First-principles data

Ag2HgO2 (P43212); r2SCAN; average QTAIM atomic volume of Ag 18.5 Å^3; average QTAIM atomic volume of Hg 20.3 Å^3; average QTAIM atomic volume of O 11.8 Å^3
rhombohedral K5AtCl4 (R-3m); r2SCAN+rVV10; average QTAIM atomic volume of K 21.8 Å^3; average QTAIM atomic volume of At 60.3 Å^3; average QTAIM atomic volume of Cl 40.3 Å^3
BiI3-type FeCl3; r2SCAN+U+rVV10; average QTAIM atomic volume of Fe 9.1 Å^3; average QTAIM atomic volume of Cl 27.7 Å^3
orthorhombic Ag3Sn; r2SCAN; average QTAIM atomic volume of Ag 18.1 Å^3; average QTAIM atomic volume of Sn 20.8 Å^3
hexagonal TaMoIr6 (P-6m2); r2SCAN; average QTAIM atomic volume of Ta 11.1 Å^3; average QTAIM atomic volume of Mo 11.7 Å^3; average QTAIM atomic volume of Ir 15.7 Å^3
rhombohedral SiAsTe3 (R-3); r2SCAN+rVV10; average QTAIM atomic volume of Si 16.3 Å^3; average QTAIM atomic volume of As 20.7 Å^3; average QTAIM atomic volume of Te 37.2 Å^3
orthorhombic BaFeO4 (Pnma); r2SCAN+U; average QTAIM atomic volume of Ba 23.3 Å^3; average QTAIM atomic volume of Fe 7.4 Å^3; average QTAIM atomic volume of O 15.1 Å^3
monoclinic AgRuF7 (P21/c); r2SCAN+rVV10; average QTAIM atomic volume of Ag 15.0 Å^3; average QTAIM atomic volume of Ru 9.3 Å^3; average QTAIM atomic volume of F 13.8 Å^3
triclinic CaAg4F6 (P1); r2SCAN; average QTAIM atomic volume of Ag 17.5 Å^3; average QTAIM atomic volume of Ca 11.5 Å^3; average QTAIM atomic volume of F 12.7 Å^3
orthorhombic Pd4Pt5 (Immm); r2SCAN; average QTAIM atomic volume of Pd 14.2 Å^3; average QTAIM atomic volume of Pt 15.8 Å^3
Sr2IrGe2 (C2/m); r2SCAN; average QTAIM atomic volume of Sr 20.2 Å^3; average QTAIM atomic volume of Ir 28.3 Å^3; average QTAIM atomic volume of Ge 27.9 Å^3
FeCoSn4 (I422); r2SCAN; average QTAIM atomic volume of Fe 13.6 Å^3; average QTAIM atomic volume of Co 14.2 Å^3; average QTAIM atomic volume of Sn 21.6 Å^3
rhombohedral Au6Sn12Ge (R-3); r2SCAN; average QTAIM atomic volume of Au 27.4 Å^3; average QTAIM atomic volume of Sn 26.0 Å^3; average QTAIM atomic volume of Ge 24.8 Å^3
tetragonal Cu2InAlS4 (I-42m); r2SCAN; average QTAIM atomic volume of Cu 13.9 Å^3; average QTAIM atomic volume of In 18.3 Å^3; average QTAIM atomic volume of Al 5.4 Å^3; average QTAIM atomic volume of S 26.5 Å^3
GdY2Mg3ZnTl2 (Amm2); r2SCAN; average QTAIM atomic volume of Gd 21.5 Å^3; average QTAIM atomic volume of Y 18.8 Å^3; average QTAIM atomic volume of Mg 9.1 Å^3; average QTAIM atomic volume of Zn 45.2 Å^3; average QTAIM atomic volume of Tl 44.9 Å^3
Ag3BrCl3 (P21/m); r2SCAN+rVV10; average QTAIM atomic volume of Ag 17.9 Å^3; average QTAIM atomic volume of Br 32.7 Å^3; average QTAIM atomic volume of Cl 24.1 Å^3
rhombohedral Pd7P3 (R-3); r2SCAN; average QTAIM atomic volume of Pd 15.5 Å^3; average QTAIM atomic volume of P 13.0 Å^3
hexagonal CeIrSn (P-62m); r2SCAN; average QTAIM atomic volume of Ce 19.5 Å^3; average QTAIM atomic volume of Ir 25.0 Å^3; average QTAIM atomic volume of Sn 21.0 Å^3
PrY3S6 (P21/m); r2SCAN; average QTAIM atomic volume of Pr 19.5 Å^3; average QTAIM atomic volume of Y 14.5 Å^3; average QTAIM atomic volume of S 29.4 Å^3
CaLaPt10Sb2 (R-3); r2SCAN; average QTAIM atomic volume of Ca 13.0 Å^3; average QTAIM atomic volume of La 18.8 Å^3; average QTAIM atomic volume of Pt 19.3 Å^3; average QTAIM atomic volume of Sb 17.8 Å^3
tetragonal CaMg3Au4 (P4/mmm); r2SCAN; average QTAIM atomic volume of Ca 12.4 Å^3; average QTAIM atomic volume of Mg 6.2 Å^3; average QTAIM atomic volume of Au 30.5 Å^3
orthorhombic La3Au4Al4 (Immm); r2SCAN; average QTAIM atomic volume of La 23.0 Å^3; average QTAIM atomic volume of Au 33.9 Å^3; average QTAIM atomic volume of Al 12.2 Å^3
monoclinic ScSbO3 (C2/c); r2SCAN; average QTAIM atomic volume of Sc 8.7 Å^3; average QTAIM atomic volume of Sb 19.0 Å^3; average QTAIM atomic volume of O 14.0 Å^3
tetragonal La5Si2As (I4/mcm); r2SCAN; average QTAIM atomic volume of La 26.9 Å^3; average QTAIM atomic volume of Si 28.7 Å^3; average QTAIM atomic volume of As 34.2 Å^3
hexagonal SrYNi2P2 (P63/mmc); r2SCAN; average QTAIM atomic volume of Sr 18.2 Å^3; average QTAIM atomic volume of Y 14.4 Å^3; average QTAIM atomic volume of Ni 16.0 Å^3; average QTAIM atomic volume of P 22.5 Å^3
monoclinic CsK4ReO6 (C2/m); r2SCAN; average QTAIM atomic volume of Cs 32.3 Å^3; average QTAIM atomic volume of K 19.5 Å^3; average QTAIM atomic volume of Re 8.9 Å^3; average QTAIM atomic volume of O 15.6 Å^3
triclinic Au6GaGe (P-1); r2SCAN; average QTAIM atomic volume of Au 20.0 Å^3; average QTAIM atomic volume of Ga 13.2 Å^3; average QTAIM atomic volume of Ge 15.0 Å^3
tetragonal MgIn2Te4 (I-42m); r2SCAN+rVV10; average QTAIM atomic volume of Mg 7.7 Å^3; average QTAIM atomic volume of In 24.5 Å^3; average QTAIM atomic volume of Te 47.2 Å^3
monoclinic Ag3ReBr2Cl6 (C2/m); r2SCAN+rVV10; average QTAIM atomic volume of Ag 19.5 Å^3; average QTAIM atomic volume of Re 13.0 Å^3; average QTAIM atomic volume of Br 32.6 Å^3; average QTAIM atomic volume of Cl 25.5 Å^3
monoclinic CaCuGe3 (C2/m); r2SCAN; average QTAIM atomic volume of Ca 13.8 Å^3; average QTAIM atomic volume of Cu 15.5 Å^3; average QTAIM atomic volume of Ge 22.2 Å^3
tetragonal BaRhInGe (P4/nmm); r2SCAN; average QTAIM atomic volume of Ba 30.1 Å^3; average QTAIM atomic volume of Rh 19.7 Å^3; average QTAIM atomic volume of In 36.1 Å^3; average QTAIM atomic volume of Ge 23.6 Å^3
monoclinic K2U3N6 (C2/m); r2SCAN; average QTAIM atomic volume of K 21.8 Å^3; average QTAIM atomic volume of U 17.3 Å^3; average QTAIM atomic volume of N 17.7 Å^3